Simulation summary

compound	symmetry	method	result
MnBiBa2S5	Cmc2_1	r2SCAN+rVV10	vibrational free energy (200 K) 1 meV/atom
SnP2Se6	R3	r2SCAN+rVV10	vibrational free energy (200 K) 7 meV/atom
In3AsS3	Cm	r2SCAN+rVV10	vibrational free energy (200 K) 5 meV/atom
NbCaF6	P-1	r2SCAN meta-GGA	vibrational free energy (298 K) -3 meV/atom
eta-carbide Co3Mo3C	-	r2SCAN meta-GGA	vibrational free energy (298 K) 2 meV/atom
GaInSiF6	P3m1	r2SCAN meta-GGA	vibrational free energy (298 K) -3 meV/atom
Cu2GeS3	Imm2	r2SCAN meta-GGA	vibrational free energy (298 K) -9 meV/atom
Ga2AlSb3	I-4m2	r2SCAN+rVV10	vibrational free energy (200 K) 3 meV/atom
ordered Hg0.75Cd0.25Te	Pmn2_1	r2SCAN+rVV10	vibrational free energy (100 K) 2 meV/atom
Ga5P3Se2S	Pmm2	r2SCAN meta-GGA	vibrational free energy (298 K) -4 meV/atom